DFT results

We ran PET-MAD-S 1.6 (machine-learned potential) on ordered Sc<sub>0.5</sub>Al<sub>0.5</sub>N (P3m1) and found that its volume is 9.8 Å³ per atom.
We ran DFT (PBE) on Mn3GaP (Pm-3m) (remark: not the ground state; without LO-TO splitting) and found that its highest zone-center phonon is 530 cm⁻¹.
We ran GW (G0W0@PBE) on ordered WS0.5Se0.5Te (P3m1, No. 156) (at 2 GPa) and found that its calculated band gap is 0.91 eV.
We ran DFT (PBE) on GaInAsSb (Pmm2) and found that its volume is 29.8 Å³ per atom.
When ordered Ta<sub>0.5</sub>Nb<sub>0.5</sub>O<sub>2</sub> (P-42<sub>1</sub>m) is calculated with MACE-MPA-0 (machine-learned potential) (remark: without LO-TO splitting), the highest zone-center phonon is 665 cm⁻¹.
When ordered CdS<sub>0.5</sub>Se<sub>0.5</sub> (P-4m2) (under biaxial strain of -3.6% in the (001) plane, other dimensions fixed) is calculated with PET-OMAD-S (machine-learned potential), the energy relative to the unstrained cell is 27.17 meV/atom and the mean in-plane stress, positive in tension is -4.970 GPa.
We ran DFT (PBE) on GaAlN2 (P3m1) (-3% biaxial strain in the (0001) plane) and found that its hole mass (harmonic mean over directions) is 0.663 m_e, its energy relative to the unstrained cell is 28.70 meV/atom and its mean in-plane stress, positive in tension is -14.27 GPa.
We ran DFT-LDA on Cd<sub>6</sub>S<sub>3</sub>Se<sub>2</sub>Te (P4/mmm) (6 GPa) and found that its calculated band gap is 0.00 eV.